An isolated sheet of CuO₂Sn (+2.4% equibiaxial in-plane strain) was studied in RPBE (remark: doubtful), where its avg. in-plane σ2D (tension > 0) equals 2.038 N/m.